DFT results

Calculations on Zr<sub>2</sub>TiSi<sub>2</sub>(100) (P4/mbm, #127) (10.2 Å film) with HSE06 (remark: doubtful: it includes the strain energy of another functional's geometry) yield a surface energy of 2.5 J/m2.
Calculations on Pb<sub>2</sub>Sn<sub>2</sub>HgS<sub>5</sub>(010) (Cm, #8) (8.3 Å film) with PET-OMAD-S (machine-learned potential) yield a surface energy of 0.3 J/m2.
Calculations on Mg<sub>5</sub>ZnGa<sub>6</sub>(001) (Immm, #71) (6.3 Å film) with SevenNet-l3i5 (machine-learned potential) yield a surface energy of 0.4 J/m2.
With PBEsol, we obtain for the (010) surface of AgZnGaS3 (Cm) (5.7 Å film) a surface energy of 0.5 J/m2.
Calculations on Rh<sub>3</sub>Zn<sub>2</sub>Sb(11-20) (P-3m1, #164) (4.3 Å film) with PBEsol yield a surface energy of 1.5 J/m2.
With BEEF-vdW, we obtain for the (11-20) surface of Ta2CN (P-6m2) (7.4 Å film) (remark: doubtful: it includes the strain energy of another functional's geometry) a surface energy of 2.9 J/m2.
Calculations on Ir<sub>2</sub>Ni(001) (Pnma, #62) (15.8 Å film) with HISS (remark: doubtful: it includes the strain energy of another functional's geometry) yield a surface energy of 2.7 J/m2.
Calculations on CrRu<sub>3</sub>(0001) (P6<sub>3</sub>/mmc, #194) (10.6 Å film) with r2SCAN+rVV10 (remark: doubtful: the cells may be in different spin or electronic states, so their differences needn't come from the stated change) yield a surface energy of 2.6 J/m2.
With HSE06, we obtain for Mn<sub>3</sub>Fe<sub>4</sub>(100) (C2/m, #12) (8.0 Å film) (remark: doubtful: it includes the strain energy of another functional's geometry) a surface energy of 0.8 J/m2.
With SG4, we obtain for the (11-20) surface of BaRhZn2 (R3m) (6.5 Å film) (remark: doubtful: it includes the strain energy of another functional's geometry) a surface energy of 0.9 J/m2.
With HSE06, we obtain for Al<sub>12</sub>Si(001) (Im-3, #204) (7.6 Å film) (remark: doubtful: it includes the strain energy of another functional's geometry) a surface energy of 0.9 J/m2.
Calculations on orthorhombic CaTiO<sub>3</sub>(001) (8.0 Å film) with r2SCAN yield a surface energy of 1.2 J/m2.
With HSE06, we obtain for In<sub>3</sub>PSb<sub>2</sub>(010) (Cm, #8) (6.7 Å film) (remark: doubtful: it includes the strain energy of another functional's geometry) a surface energy of 0.5 J/m2.
Calculations on the (010) surface of Ni3CuSn3 (Cm) (10.1 Å film) with PBEsol yield a surface energy of 1.2 J/m2.
With r2SCAN, we obtain for MgRuIrSn(110) (F-43m, #216) (4.4 Å film) a surface energy of 1.7 J/m2.
With HSE06, we obtain for BaPb<sub>4</sub>Se<sub>5</sub>(010) (Immm, #71) (9.3 Å film) a surface energy of 0.2 J/m2.